Simulation summary

1. Mo2C [Pbcn]: GGA-PBE E$_{form}$ -0.19 eV atom⁻¹ [measured: formation enthalpy = -52.3 kJ/mol, or -0.181 eV/atom (orthorhombic, 298 K)]
2. Ir$_{3}$Sr$_{2}$O$_{8}$ [R$\bar{3}$m, no. 166]: GGA-PBE (remark: doubtful: it includes the strain energy of another functional's geometry) E$_{form}$ -1.52 eV atom⁻¹
3. Si$_{5}$Ge$_{3}$Sn$_{2}$ [R3m, no. 160]: r²SCAN E$_{form}$ 0.10 eV atom⁻¹
4. Sn$_{2}$PbSe$_{3}$ [P$\bar{3}$m1, no. 164]: GGA-PBEsol E$_{form}$ -0.47 eV atom⁻¹
5. Sn$_{2}$Pd$_{2}$TaSc [R3m, no. 160]: MACE-MPA-0 (machine-learned potential) E$_{form}$ -0.51 eV atom⁻¹
6. NbLuO$_{4}$ [P2/c, no. 13]: r²SCAN (remark: doubtful: it includes the strain energy of another functional's geometry) E$_{form}$ -3.54 eV atom⁻¹
7. In$_{4}$ScY$_{7}$N$_{12}$ [I4/mmm, no. 139]: r2SCAN+rVV10 E$_{form}$ -1.35 eV atom⁻¹
8. RbNa3O12 [I-42m]: SevenNet-l3i5 (machine-learned potential) E$_{form}$ -0.57 eV atom⁻¹
9. TiZrCa$_{2}$O$_{6}$ [C2/m, no. 12]: GGA-PBE E$_{form}$ -3.22 eV atom⁻¹
10. Sn$_{4}$Te$_{3}$S [Pm$\bar{3}$m, no. 221]: GGA-PBE (remark: doubtful: it includes the strain energy of another functional's geometry) E$_{form}$ -0.25 eV atom⁻¹
11. Sn$_{2}$GeC$_{2}$Si$_{7}$ [Cm, no. 8]: GGA-PBE E$_{form}$ 0.43 eV atom⁻¹
12. ZrHfCN [R3m, no. 160]: r²SCAN (remark: doubtful: it includes the strain energy of another functional's geometry) E$_{form}$ -1.57 eV atom⁻¹